DFT results

1. outward diffusion of N at the Ru(0001) surface, the most weakly bound atom of an adsorbed layer of 10.5 N atoms/nm² (6 per cell), with the others left on the surface, from its most stable site up to 2.15 Å deep to that on the surface: r2SCAN+rVV10 on rescaled rev-vdW-DF2 geometries (remark: not checked against measurements) overall barrier (without zero-point energy) 1.41 eV